Calculated properties

According to r2SCAN, Ca2CuAl4Ge2 in I4/mmm, no. 139 has a cell volume per atom of 19.4 Å³/atom.
At the r2SCAN level, Sr deposited on GaSb(001) shows a γ_int of -3.10 J m⁻².
At the r2SCAN+rVV10 level, P4/nmm SnO(001) on P21/c Sr2B2O5(001) shows a work of separation of 0.290 J m⁻², a shortest interatomic distance across the interface of 3.34 Å and an interfacial dipole energy of 0.539 eV.
According to r2SCAN+rVV10, Fm-3m MgO(100) on P63/mmc Li3P(0001) has a work of separation of 0.760 J m⁻², a shortest interatomic distance across the interface of 1.84 Å and an interfacial dipole energy of 0.244 eV.
At the r2SCAN+rVV10 level, the Li-ended LiAlO2(101)/In(101) interface shows an equilibrium interfacial distance d0 of 1.89 Å.
According to r2SCAN+rVV10 with HSE06 band edges, t-ZrO2(001) deposited on Na4OI2(001) has an Ev(ZrO2) - Ev(Na4OI2) of -3.05 eV and an Ec(ZrO2) - Ec(Na4OI2) of -1.08 eV.
According to r2SCAN+rVV10 with HSE06 band edges, RbCl(110) with a TiAl(101) overlayer, fit 4 (remark: this method failed a lab check: a barrier's change between two metals on one substrate) has an electron injection barrier of 1.19 eV and a hole injection barrier of 5.10 eV.
According to r2SCAN+rVV10, hexagonal La(0001) on an Ag3Sn(001) substrate has a work of separation of 2.15 J m⁻², a shortest interatomic distance across the interface of 3.01 Å and a contact potential across the interface of -1.02 eV.
At the r2SCAN+rVV10 level, R-3m RbNdO2(10-14) on Pm-3m LaAlO3(110), fit 2 shows a work of separation of 0.922 J m⁻², a shortest interatomic distance across the interface of 2.34 Å and an interfacial dipole energy of -2.36 eV.
According to r2SCAN+rVV10, monolayer MoSSe (Se side down) on TiSe2 has an ideal work of separation (unrelaxed) of 0.285 J m⁻², a monolayer–substrate separation of 3.46 Å, a contact work function of 5.52 eV and a vacuum level shift on adding the 2D layer of 0.545 eV.
At the r2SCAN+rVV10 level, ZrSi2(010) on a Li3Sb(100) substrate shows a shortest interatomic distance across the interface of 2.42 Å and an interfacial dipole energy of 2.23 eV.
According to r2SCAN+rVV10 with HSE06 band edges, LaCuOS(001) with a PtSb(10-10) overlayer (remark: this method failed a lab check: a barrier's change between two metals on one substrate) has an electron injection barrier of 2.24 eV and a hole injection barrier of 0.613 eV.
At the r2SCAN+rVV10 level, TiIr3(110) on an Au2O3(010) substrate shows a shortest interatomic distance across the interface of 1.75 Å and an interfacial dipole energy of -2.01 eV.
According to r2SCAN+rVV10 with HSE06 band edges, a vertical CaI2/PtSeS heterostructure of monolayers (remark: this method failed a lab check: barrier for holes) has an Ev(PtSeS) - Ev(CaI2) of 0.389 eV.
According to r2SCAN+rVV10 with HSE06 band edges, a vertical SrFI/HfNI heterostructure of monolayers has an Ec(SrFI) - Ec(HfNI) of 2.05 eV.
According to r2SCAN+rVV10 with HSE06 band edges, LaYO3(110) with a Ti5Al2C3(0001) overlayer (remark: this method failed a lab check: a barrier's change between two metals on one substrate) has an electron injection barrier of 1.78 eV and a hole injection barrier of 4.57 eV.
According to r2SCAN+rVV10 with HSE06 band edges, a vertical PtSTe/GaSe heterostructure of monolayers has an Ec(PtSTe) - Ec(GaSe) of -0.385 eV.
According to r2SCAN+rVV10 with HSE06 band edges, La2Hf2O7(110) with a Rh2P(110) overlayer (remark: this method failed a lab check: a barrier's change between two metals on one substrate) has an electron injection barrier of 2.62 eV and a hole injection barrier of 3.28 eV.
According to r2SCAN+rVV10, ZnSe(110) on a ScF3(110) substrate has a work of separation of 0.783 J m⁻², a shortest interatomic distance across the interface of 2.04 Å and an interfacial dipole energy of -1.71 eV.
At the r2SCAN+rVV10 level, a vertical GaS/SnS heterostructure of monolayers shows an Eb of 14.9 meV/Å^2, an interlayer distance d of 3.48 Å and an interface dipole potential step of -0.0528 eV.
According to r2SCAN+rVV10, I-42d CuAlSe2(103) on Cm AlGa3N4(010) [wurtzite (11-20)] has a work of separation of 1.15 J m⁻², a shortest interatomic distance across the interface of 1.86 Å and an interfacial dipole energy of 1.29 eV.
According to HSE06 + spin-orbit coupling, the interface of ZnCdSe (Zn fraction 0.5625) with Zn0.8125Mg0.1875S0.5Se0.375Te0.125 (substrate: Zn0.75Cd0.25Se(001)) has an Ec(Zn0.8125Mg0.1875S0.5Se0.375Te0.125) - Ec(Zn0.5625Cd0.4375Se) of 0.525 eV, an Ev(Zn0.5625Cd0.4375Se) - Ev(Zn0.8125Mg0.1875S0.5Se0.375Te0.125) of 0.162 eV, a computed band gap of Zn0.5625Cd0.4375Se of 1.79 eV and a computed band gap of Zn0.8125Mg0.1875S0.5Se0.375Te0.125 of 2.47 eV.
According to r2SCAN+rVV10, I4/mmm SrGa4(112) on R-3m CaCN2(01-12) (remark: this method failed a lab check: work of separation) has a work of separation of 0.533 J m⁻².
At the r2SCAN+rVV10 level, Im-3m Nb(100) on F-43m BeSe(100) shows a shortest interatomic distance across the interface of 2.53 Å and an interfacial dipole energy of -0.119 eV.
According to r2SCAN+rVV10 with HSE06 band edges, Bi2MoO6(110) with a MoN(10-10) overlayer (remark: this method failed a lab check: a barrier's change between two metals on one substrate) has an electron injection barrier of 0.446 eV and a hole injection barrier of 2.60 eV.
At the r2SCAN+rVV10 level, Fm-3m Ca(111) on R-3m Bi2Te2S(0001) shows a shortest interatomic distance across the interface of 2.62 Å and an interfacial dipole energy of -1.20 eV.
At the r2SCAN+rVV10 level, P6/mmm ScB2(10-11) on Fm-3m ZrN(100) shows a work of separation of 1.95 J m⁻², a shortest interatomic distance across the interface of 2.44 Å and a contact potential across the interface of 1.62 eV.
At the r2SCAN+rVV10 with HSE06 band edges level, Li2CN2(101) deposited on CaIn2P2(0001) shows an Ev(Li2CN2) - Ev(CaIn2P2) of -2.81 eV and an Ec(Li2CN2) - Ec(CaIn2P2) of 0.967 eV.
According to r2SCAN+rVV10, ZnGa2O4(111) on a WSe2(0001) substrate has a work of separation of 0.788 J m⁻², a shortest interatomic distance across the interface of 2.34 Å and an interfacial dipole energy of 0.981 eV.
According to r2SCAN+rVV10 with HSE06 band edges, P(010) with a ThRh3(110) overlayer (remark: this method failed a lab check: a barrier's change between two metals on one substrate) has an electron injection barrier of 0.248 eV and a hole injection barrier of 0.144 eV.
At the r2SCAN+rVV10 level, AlAs(100) on a ZnTe(110) substrate shows a work of separation of 0.627 J m⁻², a shortest interatomic distance across the interface of 2.42 Å and an interfacial dipole energy of -0.129 eV.
According to r2SCAN+rVV10 with HSE06 band edges, 1L SnO contacted by 1T-TaSe2 (remark: this method failed a lab check: a barrier's change between two contacts, against spectra) has an electron injection barrier of 2.63 eV and a hole injection barrier of 1.36 eV.